| formula | system | method | remark | result |
|---|---|---|---|---|
| an isolated pair of neutral Se and Bi atoms | lowest electronic state found, relative to the separate atoms | scalar-relativistic LDA | not checked against measurements; lacks spin-orbit coupling, which matters here | interaction energy (1.8 Å apart) 3.955 eV; interaction energy (2 Å apart) -1.555 eV; interaction energy (2.2 Å apart) -3.721 eV |
| single gas-phase pair of neutral H and Xe atoms | lowest-energy electronic solution found, vs. two non-interacting atoms | scalar-relativistic MP2 | not checked against measurements | interaction energy (0.25 Å apart) 720.5 eV; interaction energy (0.3 Å apart) 486.3 eV; interaction energy (0.35 Å apart) 339.0 eV; interaction energy (0.4 Å apart) 244.4 eV; interaction energy (0.45 Å apart) 181.9 eV; interaction energy (0.5 Å apart) 139.0 eV |
| an isolated pair of neutral Ti and Mo atoms | lowest electronic state found, relative to the separate atoms | scalar-relativistic r²SCAN | not checked against measurements; r2SCAN's free Ti atom has a configuration that isn't the lowest in CCSD(T) | interaction energy (0.9 Å apart) 173.1 eV; interaction energy (1 Å apart) 101.7 eV; interaction energy (1.1 Å apart) 59.82 eV; interaction energy (1.2 Å apart) 34.40 eV; interaction energy (1.3 Å apart) 18.72 eV; interaction energy (1.4 Å apart) 9.222 eV |
| single gas-phase pair of neutral Mn and Lu atoms | lowest-energy electronic solution found, vs. two non-interacting atoms | scalar-relativistic PBE0 | not checked against measurements | interaction energy (1.3 Å apart) 26.21 eV; interaction energy (1.4 Å apart) 16.18 eV; interaction energy (1.5 Å apart) 9.822 eV; interaction energy (1.6 Å apart) 6.115 eV; interaction energy (1.8 Å apart) 2.427 eV; interaction energy (2 Å apart) 0.798 eV |